Simulation summary

| crystal | symmetry | system | method | remark | total spin magnetic moment of the cell [μB] | highest spin moment of any atom [μB] |
|---|---|---|---|---|---|---|
| Cd₂Zn₄S₃Te₃ | P3m1 | point defect Ag_Cd (next to 3 S and 1 Te), 1 out of 8 | optPBE-vdW | doubtful | 0.378 | 0.057 |
| scheelite-type YVO4 | I41/a | Ag substituting for Y, 1 in 4 | optB88-vdW | - | 2 | 0.586 |